We ran hybrid DFT (HSE06) on CuLu3O6 (space group P-1, No. 2) (+1% axial strain in the [100] direction) and found that its unit cell dimension a is 3.507 Å, its lattice constant b is 5.311 Å, its c lattice constant is 6.777 Å, its mass density is 9.217 g/cc, its average nearest-neighbor distance is 2.006 Å and its shortest bond length from O to its first coordination sphere is 1.823 Å.